crystal & space group & functional & modulus of elasticity in shear [GPa] & Young modulus [GPa] \\
\hline
Ir$_2$Hf & #65 & DFT (r2SCAN) & 130 & 336 \\